Simulation summary

Within optB86b-vdW, RuAl (P3m1) (on the lattice of AgAl) is found to have a N(E) within ~0.2 eV of EF of 0.733 states/eV per atom and an avg. Fermi velocity vF of 2.951 10⁵ m/s.

Within PBEsol, fcc NbH2 is found to have a N(E) within ~0.2 eV of EF of 0.327 states/eV per atom, an avg. Fermi velocity vF of 5.391 10⁵ m/s, a Hill-averaged shear modulus GH of 80.80 GPa, an aggregate Young's modulus Y (VRH) of 212.7 GPa, a c11 of 288.3 GPa and a c12 of 145.4 GPa.

Ta3MoC2 (P3m1) was studied in r²SCAN, where its N(E) within ~0.2 eV of EF equals 0.290 states/eV per atom, its Hill-averaged shear modulus GH equals 145.6 GPa, its aggregate Young's modulus Y (VRH) equals 370.9 GPa, its c11 equals 495.3 GPa, its c12 equals 164.7 GPa and its c13 equals 156.9 GPa.

Within PBE, TiWN (P3m1) is found to have a N(E) within ~0.2 eV of EF of 0.429 states/eV per atom and an avg. Fermi velocity vF of 5.234 10⁵ m/s.